DFT results

With r²SCAN, we obtain for Ho4Ni2InGe4 in C2/m a states at the Fermi level of 0.29 per eV per atom.